Task: estimate the GGA-PBE result for Y4UIr (P4/mcc).
Answer: formation energy from the elements -0.14 eV/atom

Task: estimate the RPBE against the same mixture result for half-Heusler ScPtSb (F-43m, #216) (compare: mixture).
Answer: RPBE energy relative to the mixture of competing phases -241 meV per atom

Q: What does r2SCAN meta-GGA give for MnIr2Ga4 intermetallic (R-3m, #166)?
A: The magnetization M is 0.49 μB/atom.

Q: What does HSE06 hybrid DFT give for rutile MnF2 (P42/mnm)?
A: The calculated smallest valence-to-conduction band separation at the same k-point is 4.87 eV.
In the lab, it shows a band gap of 9.0 eV (rutile).

Q: What does r2SCAN+rVV10 give for BiCdO2I (P21/m)?
A: The magnetization M is 0.00 μB/atom.

Task: estimate the r2SCAN+U result for Li2Fe(SO4)2 (P-3, #147).
Answer: density 2.89 g/cm³ and energy above the convex hull of competing phases 18 meV per atom

Q: What does HSE06+D3 give for Sr2HfGeO6 (C2/m, #12)?
A: The formation energy from the elements is -3.04 eV/atom.

Q: What does r2SCAN+rVV10 give for GdNiZnGa3 intermetallic (Pmma, #51)?
A: The highest magnetic moment on any atom is 7.09 μ_B, the saturation magnetization is 0.00 T, the absolute value of the spin polarization at E_F is 0.0 % and the ferromagnetic stabilization energy relative to the lowest competing magnetic order is -7 meV per magnetic atom.

Task: estimate the HSE06 hybrid DFT result for copper thorium selenide (Cu2ThSe3) (Cmcm, #63).
Answer: calculated bandgap energy 2.01 eV

Task: estimate the HSE06 hybrid DFT result for TlGa2ClF6 (Pc, #7).
Answer: calculated smallest valence-to-conduction band separation at the same k-point 5.07 eV

Q: What does r2SCANh give for MnFeP2O7 (P1)?
A: The r2SCANh band gap is 2.97 eV and the ΔE_g (smallest vertical gap minus band gap, r²SCANh) is 0.02 eV.

Task: estimate the r2SCAN meta-GGA result for V8N (P42/mnm).
Answer: magnetization M 0.00 μB/atom

Task: estimate the r2SCAN+U result for lithium iron oxide (Li4Fe3O7) (C2/m, #12).
Answer: highest magnetic moment on any atom 3.83 μ_B, saturation magnetization 0.38 T, absolute value of the spin polarization at E_F 100 % and ferromagnetic stabilization energy relative to the lowest competing magnetic order -21 meV per magnetic atom

Q: What does r2SCAN meta-GGA give for LaGdAgSbTe2 (Cmcm)?
A: The highest magnetic moment on any atom is 7.03 μ_B, the saturation magnetization is 0.00 T and the ferromagnetic stabilization energy relative to the lowest competing magnetic order is -1 meV per magnetic atom.

Task: estimate the r2SCAN meta-GGA result for Ga2Si2O7 (C2/m, #12) (without spin polarization).
Answer: density 4.47 g/cm³ and cohesive energy 5.71 eV/atom

Task: estimate the r2SCAN+U result for radium vanadium fluoride (RaV2F6) (P63/mmc, #194).
Answer: volume 16.1 Å³/atom